Calculated properties

TaI adsorbed on the N termination of epsilon-TaN(101̄1) by RPBE//rev-vdW-DF2 (remark: the same calculation in rev-vdW-DF2 missed its lab check) => energy of formation from Ta(s), HI(g) and H₂(g) -1.03 eV